First-principles data

Task: estimate the r²SCAN result for cubic Ca4Rh7P6 in Im-3m.
Answer: unscreened intraband plasma energy 1.93 eV, energy of the lowest-lying plasmon 17.24 eV, solar absorptance at zero transmittance 45 %, visible light transmittance of a 10 nm film 21 % and average interband ε₂ between 800 and 2500 nm 33

Task: estimate the r²SCAN result for tetragonal ScHf2Pt9 in P4/mmm.
Answer: unscreened intraband plasma energy 3.38 eV, solar absorptance at zero transmittance 46 %, visible light transmittance of a 10 nm film 14 %, spectral width of the hyperbolic regime 0.00 eV and average interband ε₂ between 800 and 2500 nm 15

Task: estimate the r²SCAN result for orthorhombic CaAg2Al5 in Immm.
Answer: unscreened intraband plasma energy 5.51 eV, unscreened plasma energy (minimum over polarisation directions) 4.82 eV, energy of the lowest-lying plasmon 13.68 eV, quasi-static Q_LSPR (−ε1/ε2) at 633 nm 0.01, solar absorptance at zero transmittance 36 % and visible light transmittance of a 10 nm film 12 %

Task: estimate the r²SCAN result for tetragonal Sc2ZrAgO in P4/mmm.
Answer: unscreened intraband plasma energy 3.18 eV, unscreened plasma energy (minimum over polarisation directions) 2.56 eV, energy of the lowest-lying plasmon 13.77 eV, solar absorptance at zero transmittance 47 %, visible light transmittance of a 10 nm film 25 % and spectral width of the hyperbolic regime 0.00 eV